DFT results

zinc-blende HgSe [F-43m], +2% biaxial strain in the (110) plane, other dimensions held
functional: DFT-PBEsol
calculated band gap Eg: 0.00 eV
experiment: unstrained HgSe (F-43m): band gap = 0.0 eV (zero-gap material)

MoSi2W [P-6m2]
functional: BEEF-vdW
E_form: -0.16 eV per atom